Q: What does HISS give for N_O in amorphous In-Ga-Zn-O (In:Ga:Zn = 2:1:2) (threefold O site in the pristine host with Ga at 1.90 Å and In at 2.04 and 2.11 Å, E$_{F}$ = E$_{C}$, ½N$_{2}$ and ½O$_{2}$ as references) (remark: a learned potential made the glass; not checked against measurements, and a related check on crystals missed; a single hole may be bound too weakly; one site in one model)?
A: The E$_{f}$ (q = 0) is 4.86 eV.

Q: What does r²SCAN-D4//ωB97X-D3(BJ) give for the electron-induced heterolytic dissociation Cr(CO)$_{4}$ → Cr(CO)$_{3}$⁻ + CO⁺ in the gas phase (remark: not checked against measurements; the double hybrid and the other functionals disagree; a ground state's spin is unsure)?
A: The minimum energy thermochemically required for the reaction at 0 K is 14.19 eV.

Q: What does harmonic transition-state theory on RPBE//rev-vdW-DF2 give for the reaction H2* → 2 H* on Mo(110) precovered with 4.5 N(CH3)2 per nm² (1.12 nm² cell) (remark: it may split as it lands; the layer rearranges into a higher form than its reference, and a lower one may exist; no saddle, as the path falls straight to the products)?
A: The log10(k$_{1}$/s⁻¹), forward step, T = 200 °C is 7.9, the log10(k$_{1}$/s⁻¹), forward step, T = 300 °C is 8.2 and the log10(k$_{1}$/s⁻¹), forward step, T = 400 °C is 8.5.

Task: estimate the RPBE + harmonic transition-state theory on rescaled r²SCAN geometries and vibrations result for N$_\text{i}$ diffusion in tetragonal Al$_{2}$Cu (I4/mcm, tetragonal) (fastest direction: [001]) (remark: not checked against measurements).
Answer: common logarithm of the diffusion constant in m² s⁻¹ at 100 °C -25.9, common logarithm of the diffusion constant in m² s⁻¹ at 400 °C -16.9, common logarithm of the diffusion constant in m² s⁻¹ at 800 °C -12.7, apparent activation energy of the diffusion coefficient at 400 °C 1.50 eV and log₁₀[D₀/(m² s⁻¹)] at 400 °C -5.7